DFT results

ordered InAs0.25Sb0.75 (space group I-42m, tetragonal) by HSE06 hybrid DFT => volume 33.2 Å³ per atom
Sn6AuCu (space group R-3, rhombohedral) by DFT (PBEsol) => bulk modulus 66 GPa